First-principles data

At the LAK on r²SCAN geometries level, an O atom (bonded to 2 Ga and 2 Zn; 3.72 Å from the defect) at an O vacancy (charge +2; the missing O was bonded to 1 In, 1 Ga and 1 Zn; nearest metals Ga at 2.3 Å, In at 2.5 Å, Zn at 2.7 Å, Ga at 2.7 Å and Ga at 3.2 Å) in glassy InGaZnO4 (remark: such values missed their lab check; a learned potential made the glass; the sign means little, as η is near 1) shows a ¹⁷O quadrupole coupling C_Q (eQV_zz/h) of -3.10 MHz.